Simulation summary

compound  space group  system  method  ΔE_f [eV atom⁻¹]
PdNi  Cmcm  spins ferromagnetic  r2SCAN  0.06